Computed values

With WC, we obtain for GaGe (space group F-43m) (on the lattice of SnGe) a density of electronic states g(E) within roughly 0.2 eV on either side of the Fermi level of 0.725 states/eV per atom and an average band velocity magnitude at E$_{F}$ of 6.191 10⁵ m/s.
Calculations on Pt$_{5}$PdFe$_{3}$Mn (space group Pmm2) with DFT-LDA (remark: not the ground state) yield a density of electronic states g(E) within roughly 0.2 eV on either side of the Fermi level of 1.107 states/eV per atom, a spin polarization ratio near the Fermi energy of -2.39 % and a largest local spin magnetic moment μ$_{spin}$ of 3.198 μB.